Calculated properties

tetragonal ordered BaZr$_{0.5}$Ti$_{0.5}$O$_{3}$ [P4/mmm], started as P4/mmm
functional: rigid-ion Morse (force field)
volume: 13.8 Å³/atom

t-HfO$_{2}$, -1.2% biaxial strain in the (001) plane
functional: LDA
energy relative to the unstrained cell: 6.073 meV/atom
mean in-plane stress, positive in tension: -7.984 GPa

trigonal Ti$_{4}$Al$_{2}$CN [P$\bar{3}$m1], -1% biaxial strain in the (0001) plane
functional: PBEsol
density of states within about 0.2 eV of the Fermi level: 0.433 states/eV per atom
energy relative to the unstrained cell: 2.622 meV/atom
mean in-plane stress, positive in tension: -3.292 GPa

trigonal ordered WS$_{1.5}$Se$_{0.5}$ [P3m1], +2.4% biaxial strain in the (0001) plane, other dimensions held
functional: PBE+D3(BJ)
remark: doubtful
mean electronic relative permittivity: 12.18
long-wavelength refractive index (mean over directions): 3.490

rock-salt GeC [Fm$\bar{3}$m]
functional: PBE
remark: doubtful: it includes the strain energy of another functional's geometry
formation energy: 1.21 eV/atom

tetragonal Cd$_{6}$S$_{3}$Se$_{2}$Te [P4/mmm], at 4 GPa
functional: WC
remark: doubtful
density of states within about 0.4 eV of the Fermi level: 0.159 states/eV per atom

orthorhombic VWN$_{2}$ [Imm2], +2% biaxial strain in the (010) plane
functional: PET-OMAD-S (machine-learned potential)
energy relative to the unstrained cell: 14.31 meV/atom
mean in-plane stress, positive in tension: 11.97 GPa

orthorhombic MgV$_{2}$O$_{4}$ [Imma], +3% shear strain between [100] and [001]
functional: PBE
mean distance to the nearest neighbour: 1.940 Å
shortest distance from V to its first shell of neighbours: 1.876 Å
longest distance from V to its first shell of neighbours: 2.061 Å

trigonal TaSn$_{2}$S$_{6}$ [P$\bar{3}$m1]
functional: LDA
density of states within about 0.2 eV of the Fermi level: 0.230 states/eV per atom

BiInSe$_{3}$, two-dimensional crystal, -0.8% biaxial strain in its plane
functional: HSE06@PBE
theoretical band gap: 1.78 eV

MgZnO2 [P3m1], -2% uniaxial strain along [0001]
functional: PBE+D3(BJ)
theoretical band gap: 1.86 eV
measured: Mg0.5Zn0.5O (alloy): band gap = 4.5 eV (film, metastable solid solution)

rhombohedral InB$_{3}$N$_{2}$As$_{2}$ [R3m], on the lattice of GaB3N2As2
functional: PBEsol
mean distance to the nearest neighbour: 1.731 Å
mean distance from the In site to its 3 nearest neighbours: 2.052 Å